compound & symmetry & method & remark & theoretical band gap [eV] \\
\hline
Li3LuBr6 (lithium lutetium bromide) & C2, #5 & HSE06 & - & 5.70 \\
LiScC2O6 & R-3, #148 & HSE06 & - & 6.00 \\
TlNbOBr4 & C2 & HSE06 & - & 1.78 \\
BaCu3V2O10H2 & P-1, #2 & r2SCAN+U & - & 1.92 \\
FrLi2Te2 (francium lithium telluride) & P4/nmm, #129 & HSE06 & - & 0.00 \\
Ce3Cm5N8 & R-3m, #166 & HSE06 & - & 0.00 \\
intermetallic VCo3Zn2 & Cmmm, #65 & r²SCAN & - & 0.00 \\
Na3Dy2AcTe6 (sodium dysprosium actinium telluride) & C2/m, #12 & HSE06 & 4f levels left out & 2.01 \\